First-principles data

According to r²SCAN+rVV10, the band of the bend of OH bonded to Si (mixed with the motion of the slab's own bonds; the lower in wavenumber of 2 such; one mode per cell) at the reacting site before the step O-H* + SiCl4 → O-SiCl3* + HCl on amorphous SiO2 with 4.1 OH per nm² (1.5 nm² cell) (remark: such values missed their lab check in r2SCAN+rVV10; one small patch, and a learned potential made the glass; less sure, as it couples to atoms that were held) has a harmonic frequency ω of 830 cm-1.